a thermal average over PBEsol's bands (fitted to HSE06's) predicts that Rb2ScInO4 [Pmma] has an electrons' conductivity mass on HSE06's bands of 0.362 mₑ.

a thermal average over PBEsol's bands (fitted to HSE06's) predicts that NaSmSe2 [R-3m] has an electrons' conductivity mass on HSE06's bands of 0.476 mₑ and a holes' conductivity mass on HSE06's bands of 1.053 mₑ.